CpMo(CO)2NO/CH<sub>3</sub>OH thermal ALD process for Mo on Mo(321), doses: 10 Pa for 2 s then 100 Pa for 10 s, with 5 s purges; a mean-field microkinetic model on r²SCAN+rVV10//rev-vdW-DF2 (worse than guessing on published processes) (remark: this model missed its lab check; every site acts as a step edge in the model; the model has no sink for the precursor's carbon, so any that stays limits growth; saturation is unsure, as dense layers rebuild the surface; no growth of Mo, with solid C favoured; that may be false, as this functional puts deposition too far uphill); net GPC (Mo, 100 °C) 0.00 atoms/nm²; net GPC (Mo, 200 °C) 0.00 atoms/nm²; net GPC (Mo, 300 °C) 0.00 atoms/nm²; net GPC (Mo, 400 °C) 0.00 atoms/nm²